InTe2Se(101) in P21/m, #11
functional: r2SCAN+rVV10
E_vac − E_F: 5.03 eV

MoGa2 in P6222, (11-21) surface
functional: r2SCAN
E_vac − E_F: 4.45 eV

PtCd2In in P63/mmc, (11-26) surface
functional: RPBE
E_vac − E_F: 3.87 eV

CaAl4(103) in I4/mmm, #139
functional: r2SCAN+rVV10
E_vac − E_F: 4.24 eV

TlZrTe2(10-12) in P-3m1, #164
functional: r2SCAN
E_vac − E_F: 3.86 eV

Ca2Rh3Ga5(010) in Ibam, #72
functional: r2SCAN
E_vac − E_F: 3.93 eV

PaB4(201) in P4/mbm, #127
functional: r2SCAN+rVV10
E_vac − E_F: 3.43 eV

PtB(10-11) in R-3m, #166
functional: PBEsol
E_vac − E_F: 5.20 eV

HfCuSi in Pnma, (001) surface
functional: r2SCAN
E_vac − E_F: 4.56 eV

Fe4CoAl2 in R3m, (11-20) surface
functional: r2SCAN
E_vac − E_F: 4.74 eV

Sc3MgPt2 in Pmc21, (010) surface
functional: r2SCAN
E_vac − E_F: 3.54 eV

TiNbB4(11-24) in P6/mmm, #191
functional: r2SCAN+rVV10
E_vac − E_F: 4.35 eV

Hf2ReB2(301) in P4/mbm, #127
functional: r2SCAN
E_vac − E_F: 3.91 eV

MnPd4Al3(01-15) in R-3m, #166
functional: r2SCAN
E_vac − E_F: 4.41 eV

Nb3GaSi in Cmmm, (201) surface
functional: r2SCAN
E_vac − E_F: 4.38 eV

TbNi2Sb2(110) in P4/nmm, #129, non-spin-polarized
functional: r2SCAN
E_vac − E_F: 4.06 eV

NdDy3(10-10) in P63/mmc, #194
functional: r2SCAN+rVV10
E_vac − E_F: 3.29 eV

FeSi-type RhSn(201)
functional: r2SCAN
E_vac − E_F: 4.55 eV

HfNiBi in F-43m, (110) surface, no spin
functional: r2SCAN+rVV10
E_vac − E_F: 4.23 eV

Zr2TcAl(102) in P4/mmm, #123
functional: r2SCAN
E_vac − E_F: 4.13 eV

HfTiB4 in P6/mmm, (11-24) surface
functional: r2SCAN
E_vac − E_F: 4.12 eV

Ta4ReAs4(310) in I4/m, #87
functional: r2SCAN
E_vac − E_F: 4.65 eV

TaNi2Ru(110) in Cmcm, #63
functional: r2SCAN
E_vac − E_F: 4.83 eV

L12 Pt3Sn(111)
functional: r2SCAN+rVV10
E_vac − E_F: 5.26 eV